{"formula": "an extra Au atom in amorphous Si3N4", "case": "charge +3, Fermi level at mid-gap, mean over cells' lowest sites", "xc": "r2SCAN+rVV10 on r2SCAN geometries", "remark": "not checked against measurements; a learned potential made the glass; charge or spin leaves the guest in some cells; the guest binds to a flaw of the glass in some cells", "solution energy referenced to bulk Au [eV]": 6.44, "solution energy relative to a free gold atom [eV]": 2.62}
{"formula": "HfN", "sg": "Fm-3m", "case": "bound Cl–vacancy pair, with the vacancy on the N site,, Cl with 6 Hf and 12 N neighbors, including N vacancy formation, chemical potentials from gaseous Cl₂ for Cl and the pure element for N", "xc": "DFT (r2SCAN)", "remark": "not checked against measurements", "solution energy E_sol excluding zero-point energy [eV]": 5.43, "solution energy E_sol including zero-point energy [eV]": 5.48}
{"formula": "NbB₂", "sg": "P6/mmm", "case": "Hf_Nb center", "xc": "RPBE on r2SCAN geometries", "remark": "not checked against measurements", "dissolution energy of Hf with elemental bulk Hf and Nb as reference states [eV]": -0.76}
{"formula": "Al₃Sc", "sg": "Pm-3m", "case": "Os_Sc center", "xc": "PBEsol on r2SCAN geometries", "remark": "not checked against measurements", "dissolution energy of Os with elemental bulk Os and Sc as reference states [eV]": 2.47}